Calculated properties

Cu3Pt4W (space group No. 12), Cu_Pt^× center, 32-atom cell
functional: HSE06
electronic DOS in a window of about ±0.4 eV centered on the Fermi energy: 0.337 states/eV per atom

EuMg2Sb2 (space group No. 164), As_Sb center, 25% As
functional: HSE06
electronic DOS in a window of about ±0.4 eV centered on the Fermi energy: 0.004 states/eV per atom
total spin magnetic moment of the cell: 14 Bohr magnetons
largest atomic spin magnetic moment: 6.996 Bohr magnetons

PdAgTl2Cl6 (space group Fm-3m), Zn substituting for Tl, 1 in 8
functional: r2SCAN+rVV10
remark: doubtful
electronic DOS in a window of about ±0.4 eV centered on the Fermi energy: 0.314 states/eV per atom

ordered Sn0.25Ge0.75 (space group No. 5), V_Ge^× center (site 5 of 5), 36-atom cell
functional: mBEEF
electronic DOS in a window of about ±0.4 eV centered on the Fermi energy: 0.191 states/eV per atom

A15 AlNb3, Ag_Nb center, 1 in 24
functional: r²SCAN
electronic DOS in a window of about ±0.4 eV centered on the Fermi energy: 0.975 states/eV per atom

IrO4Ru (space group No. 65), N_O center (next to 2 Ir and 1 Ru), 1 in 16
functional: r2SCAN+D3(BJ)-ATM
electronic DOS in a window of about ±0.4 eV centered on the Fermi energy: 0.445 states/eV per atom

CHf4N5Ti2 (space group No. 1)
functional: r2SCAN+SOC
electronic DOS in a window of about ±0.4 eV centered on the Fermi energy: 0.310 states/eV per atom

Ca2CuIrN (space group No. 123), V_Cu^× center, 30-atom cell
functional: r²SCAN
electronic DOS in a window of about ±0.4 eV centered on the Fermi energy: 0.367 states/eV per atom

4H(a)-Se2Ta
functional: HSE12s
electronic DOS in a window of about ±0.4 eV centered on the Fermi energy: 0.569 states/eV per atom

Heusler Co2FeGe (space group No. 225), Mo_Fe center, 1 in 8
functional: r²SCAN
electronic DOS in a window of about ±0.4 eV centered on the Fermi energy: 0.243 states/eV per atom
spin polarization near the Fermi level: 23.54 %
total spin magnetic moment of the cell: 46 Bohr magnetons
largest atomic spin magnetic moment: 3.113 Bohr magnetons

Ta2MoN3 (space group P-6m2), neutral Mo-on-Ta antisite, 24-atom cell
functional: GGA-PBEsol
electronic DOS in a window of about ±0.4 eV centered on the Fermi energy: 0.365 states/eV per atom

L10 NiPt (space group No. 123), Si_Pt center, 1 in 16
functional: GAM
electronic DOS in a window of about ±0.4 eV centered on the Fermi energy: 1.307 states/eV per atom
spin polarization near the Fermi level: -58.42 %
total spin magnetic moment of the cell: 16.49 Bohr magnetons
largest atomic spin magnetic moment: 0.798 Bohr magnetons

CoGaPdTi (space group No. 216), Fe_Co center, 1 in 8
functional: r²SCAN
electronic DOS in a window of about ±0.4 eV centered on the Fermi energy: 0.385 states/eV per atom
spin polarization near the Fermi level: 36.80 %
total spin magnetic moment of the cell: 14.16 Bohr magnetons
largest atomic spin magnetic moment: 1.893 Bohr magnetons

In3Te4 (space group No. 166), Co_In center (site 1 of 2), 1 in 12
functional: HISS
electronic DOS in a window of about ±0.4 eV centered on the Fermi energy: 0.249 states/eV per atom

C2N3Ta4W (space group No. 8), C_N^× center (site 1 of 3), 30-atom cell
functional: GGA-PBEsol
electronic DOS in a window of about ±0.4 eV centered on the Fermi energy: 0.361 states/eV per atom

Al3Sc2Zn (space group No. 166), Lu_Sc center, 1 in 8
functional: r2SCAN+SOC
electronic DOS in a window of about ±0.4 eV centered on the Fermi energy: 0.620 states/eV per atom

Nb2W2Ge3Si5 (space group Pmm2), neutral Nb-on-W antisite (next to 6 Ge and 4 Si), 24-atom cell
functional: GGA-PBEsol
electronic DOS in a window of about ±0.4 eV centered on the Fermi energy: 0.272 states/eV per atom

Al9MoTiW (space group No. 42), V_Al^× center (next to 8 Al, 2 Mo and 2 W), 36-atom cell
functional: HSE06
electronic DOS in a window of about ±0.4 eV centered on the Fermi energy: 0.175 states/eV per atom

gray tin (Sn), C_Sn center, 1 in 32
functional: HISS
electronic DOS in a window of about ±0.4 eV centered on the Fermi energy: 0.039 states/eV per atom

NiAs-type PtSn (space group No. 194), Si_Pt center, 1 in 16
functional: LDA
electronic DOS in a window of about ±0.4 eV centered on the Fermi energy: 0.406 states/eV per atom

Mg2Si (space group P-62m)
functional: HSE06
electronic DOS in a window of about ±0.4 eV centered on the Fermi energy: 0.169 states/eV per atom

Ti4CuNi (space group P4/mmm)
functional: HSE12s
electronic DOS in a window of about ±0.4 eV centered on the Fermi energy: 0.529 states/eV per atom

FeNi6 (space group I4/mmm), Li substituting for Ni (site 3 of 3), 16.7% Li
functional: N12
electronic DOS in a window of about ±0.4 eV centered on the Fermi energy: 1.267 states/eV per atom
spin polarization near the Fermi level: -39.42 %
total spin magnetic moment of the cell: 4.737 Bohr magnetons
largest atomic spin magnetic moment: 2.475 Bohr magnetons

Pt2SbSe3 (space group No. 147)
functional: r²SCAN
electronic DOS in a window of about ±0.4 eV centered on the Fermi energy: 0.372 states/eV per atom

Bi2Pd (space group No. 225)
functional: optB88-vdW
electronic DOS in a window of about ±0.4 eV centered on the Fermi energy: 0.431 states/eV per atom

ordered Ta0.75Nb0.25C (space group No. 166)
functional: AM05
electronic DOS in a window of about ±0.4 eV centered on the Fermi energy: 0.329 states/eV per atom

AuNi2Zn (space group No. 123), Zn_Au^× center, 32-atom cell
functional: OFR2
electronic DOS in a window of about ±0.4 eV centered on the Fermi energy: 0.948 states/eV per atom
spin polarization near the Fermi level: -26.62 %
total spin magnetic moment of the cell: 3.565 Bohr magnetons
largest atomic spin magnetic moment: 0.252 Bohr magnetons

spinel MgV2O4 (space group Fd-3m), Hf substituting for Mg, 1 in 4
functional: GGA-PBEsol
remark: not the ground state
electronic DOS in a window of about ±0.4 eV centered on the Fermi energy: 0.584 states/eV per atom
spin polarization near the Fermi level: 66.79 %
total spin magnetic moment of the cell: 16.93 Bohr magnetons
largest atomic spin magnetic moment: 1.952 Bohr magnetons

Mn3Ta (space group No. 156)
functional: r²SCAN
remark: not the ground state; doubtful
electronic DOS in a window of about ±0.4 eV centered on the Fermi energy: 0.862 states/eV per atom
spin polarization near the Fermi level: 16.69 %
largest atomic spin magnetic moment: 3.636 Bohr magnetons

Ag5Al (space group No. 65)
functional: r2SCAN+rVV10
electronic DOS in a window of about ±0.4 eV centered on the Fermi energy: 0.290 states/eV per atom

Ag6Al6Ca (space group No. 12), V_Ag^× center (site 2 of 3), 26-atom cell
functional: r²SCAN
electronic DOS in a window of about ±0.4 eV centered on the Fermi energy: 0.281 states/eV per atom

AgAl3Ti2 (space group No. 166), Sn_Al center, 1 in 12
functional: r²SCAN
electronic DOS in a window of about ±0.4 eV centered on the Fermi energy: 0.546 states/eV per atom
spin polarization near the Fermi level: -34.18 %
total spin magnetic moment of the cell: 6.393 Bohr magnetons
largest atomic spin magnetic moment: 0.857 Bohr magnetons